DFT results

Q: What does r2SCAN+rVV10 give for the (11-20) surface of Cs2NaMnH6 (space group P-3m1, trigonal) (6.2 Å thick layer)?
A: The E_vac − E_VBM is 1.76 eV.

Q: What does PBEsol give for the (100) surface of Cd5HgTe6 (space group C2, monoclinic) (20.7 Å thick layer)?
A: The E_vac − E_VBM is 5.10 eV.

Q: What does HISS give for the (100) surface of MgBeSn2As4 (space group I-4) (11.6 Å film)?
A: The E_vac − E_VBM is 5.08 eV.

Q: What does HSE06@PBE give for the (11-20) surface of MgS2 (space group R-3m, rhombohedral) (3.9 Å thick layer)?
A: The E_vac − E_VBM is 6.33 eV.

Q: What does PBEsol give for the Si_As defect (site 2 of 2) in a sheet of As2O3 (1-in-8 replacement) (remark: doubtful)?
A: The E_vac − E_VBM is 4.81 eV.

Q: What does r2SCAN give for the (100) surface of Ca2CdAsSb (space group Cmc21) (8.8 Å film)?
A: The E_vac − E_VBM is 3.78 eV.

Task: estimate the r2SCAN+D3(BJ)-ATM result for the (100) surface of K2PtAs2 (space group Cmcm, orthorhombic) (12.6 Å thick layer).
Answer: E_vac − E_VBM 2.14 eV

Q: What does r2SCAN+SOC give for the (100) surface of Pb3S2Se (space group Immm) (8.4 Å film)?
A: The E_vac − E_VBM is 4.85 eV.

Q: What does PBEsol give for the (11-20) surface of SrMg2F6 (space group P-31m) (10.5 Å film)?
A: The E_vac − E_VBM is 8.37 eV.

Q: What does r2SCAN give for the (11-20) surface of RbScGeBr6 (space group P312) (7.0 Å film)?
A: The E_vac − E_VBM is 6.79 eV.

Q: What does HSE06 give for the (100) surface of MnBiS2Br (space group C2/m, monoclinic) (12.5 Å thick layer) (remark: not the ground state)?
A: The E_vac − E_VBM is 5.06 eV.

Task: estimate the HSE06 result for the (110) surface of RbHgF2Br (space group P21/m) (7.8 Å film).
Answer: E_vac − E_VBM 7.64 eV

Q: What does LDA give for the (001) surface of ordered Sn0.5Ge0.5O2 (space group C2/m, monoclinic) (22.3 Å thick layer)?
A: The E_vac − E_VBM is 8.37 eV.

Task: estimate the TASK result for the (100) surface of ordered Ga0.2Al0.8N (space group I-4, tetragonal) (10.4 Å thick layer).
Answer: E_vac − E_VBM 5.73 eV

Task: estimate the HSE06 result for the (100) surface of BeCd3S4 (space group I-42m) (11.2 Å film).
Answer: E_vac − E_VBM 6.74 eV

Task: estimate the vdW-DF-C09 result for a free-standing 2D crystal of PH4I (space group P4/nmm, tetragonal) (3 ML).
Answer: E_vac − E_VBM 6.52 eV

Task: estimate the PBEsol result for the (010) surface of Hg2Zn3Te5 (space group Cm) (4.4 Å film).
Answer: E_vac − E_VBM 5.22 eV

Task: estimate the optB88-vdW result for the (001) surface of Sr2CuP2O8 (space group C2/m, monoclinic) (6.3 Å thick layer) (remark: not the ground state).
Answer: E_vac − E_VBM 5.39 eV

Task: estimate the HSE06 result for the (001) surface of α-AgVO3 (space group C2/c) (5.3 Å film).
Answer: E_vac − E_VBM 7.93 eV

Task: estimate the HISS+SOC result for the (11-20) surface of B4PAs2Sb (space group R3m, rhombohedral) (8.5 Å thick layer).
Answer: E_vac − E_VBM 5.62 eV

Q: What does optPBE-vdW give for a (010) film of MgCdZn3Te5 (about 9 Å thick (on the ordered crystal's own axes), with O for the outermost Te)?
A: The E_vac − E_VBM is 5.38 eV.

Task: estimate the rVV10 result for a free-standing 2D crystal of SiP (space group R3m, rhombohedral) (4 ML) (remark: doubtful).
Answer: E_vac − E_VBM 5.17 eV

Task: estimate the r2SCAN result for a free-standing 2D crystal of SnO2.
Answer: E_vac − E_VBM 8.73 eV

Q: What does HSE06 give for the (110) surface of Sr2Mn2SnO8 (space group C2/m, monoclinic) (5.2 Å thick layer)?
A: The E_vac − E_VBM is 5.80 eV.